{"formula": "NH₂/H-terminated Si(100)-(2×1) (one of each per dimer, all NH₂ on one side of the row)", "case": "etch step (*Si)2(*SiH)Si(NH2) + HCl(g) → (*Si)2SiCl(NH2) + *SiH2 (HCl breaking the Si-Si dimer bond), in-plane cell area of 1.18 nm²", "xc": "r2SCAN+rVV10", "dipole change Δμ per cell along the outward surface normal (TS minus starting surface) [e Å]": -0.37, "Hirshfeld atomic charge q(Cl) of the reacting atom at the TS [e]": -0.23, "Hirshfeld atomic charge q(H) of the reacting atom at the TS [e]": -0.03, "μ⊥(products adsorbed) − μ⊥(initial surface) per cell, positive toward the vacuum [e Å]": 0.01}
{"formula": "amorphous SiO2 with 4.1 OH per nm²", "case": "etch step (*O)2SiF2 + NH3(g) → (*O)SiF2(NH2) + *OH (NH3 breaking the Si-O back bond; once the site has reacted with 1 HF), at the Si that starts bonded to F at 1.57, F at 1.58, O at 1.59 and O at 1.61 Å, whose 1.59 Å bond breaks, 1.45 nm² cell", "xc": "r2SCAN+rVV10", "remark": "one patch of a glass that a learned potential made; one site of one small amorphous model; other bonds change too; the surface is metastable, as it has a lower form", "μ⊥(products adsorbed) − μ⊥(initial surface) per cell, positive toward the vacuum [e Å]": 0.11}